When BaZn (Cmcm) is calculated with hybrid DFT (HSE06) (remark: doubtful: it includes the strain energy of another functional's geometry), the ΔHf is -0.14 eV per atom. We ran DFT (r2SCAN) on Ti2MoGa (Fm-3m) and found that its ΔHf is -0.39 eV per atom. We ran hybrid DFT (HSE06) on Zr2Au (C2/m) and found that its ΔHf is -0.45 eV per atom. When Pb2Cl5F (I4mm) is calculated with PET-MAD-S 1.6 (machine-learned potential), the ΔHf is -1.18 eV per atom. When SrCaIr2Si2 (P4mm) is calculated with rev-vdW-DF2, the ΔHf is -0.75 eV per atom. We ran DFT-PBEsol on Pt2SiGe (Pmc21) and found that its ΔHf is -0.61 eV per atom. We ran r2SCAN+D3(BJ) on KNaCu2TeSe (C2/m) and found that its ΔHf is -0.69 eV per atom. When Ir8CoRu (P4/m) is calculated with hybrid DFT (HSE06), the ΔHf is 0.09 eV per atom. When CaCuZnAl (R3m) is calculated with DFT-PBEsol, the ΔHf is -0.24 eV per atom. We ran r2SCAN+D4 on SrZnB2O5 (C2) and found that its ΔHf is -2.64 eV per atom. We ran DFT (LDA) on HgCPN (P21/m) (remark: doubtful: it includes the strain energy of another functional's geometry) and found that its ΔHf is 0.35 eV per atom. When YScCu4 (C2/m) is calculated with hybrid DFT (HSE06), the ΔHf is -0.22 eV per atom. We ran DFT (r2SCAN) on Mg2AuAs (Fm-3m) and found that its ΔHf is -0.46 eV per atom. When AlYPd2 (P4/mmm) is calculated with r2SCAN+rVV10, the ΔHf is -0.83 eV per atom. We ran PBEsol+D3(BJ) on chalcopyrite AgAlS2 and found that its ΔHf is -0.81 eV per atom. We ran DFT (LDA) on GaAlSe3 (R3c) and found that its ΔHf is -0.62 eV per atom. We ran MS0 on HfTaPt10 (C2/m) (remark: doubtful: it includes the strain energy of another functional's geometry) and found that its ΔHf is -0.66 eV per atom. We ran hybrid DFT (HSE06) on CaLaPdCu (Amm2) (remark: doubtful: it includes the strain energy of another functional's geometry) and found that its ΔHf is -0.53 eV per atom. When Ge4SSe2Te (C2/m) is calculated with hybrid DFT (HSE06), the ΔHf is -0.09 eV per atom. We ran hybrid DFT (HSE06) on TiZrGe (P4/nmm) (remark: doubtful: it includes the strain energy of another functional's geometry) and found that its ΔHf is -0.47 eV per atom. When Ba2CaBi2 (P-3m1) is calculated with DFT-PBEsol, the ΔHf is -0.87 eV per atom. We ran LAK on Ga2Al2B2Sb3P3 (C2) (remark: doubtful: it includes the strain energy of another functional's geometry) and found that its ΔHf is -0.07 eV per atom. When LaAgGa2 (R-3m) is calculated with LAK (remark: doubtful: it includes the strain energy of another functional's geometry), the ΔHf is -0.44 eV per atom. We ran DFT-PBEsol on Zn2Be3Te5 (I-4m2) and found that its ΔHf is -0.35 eV per atom.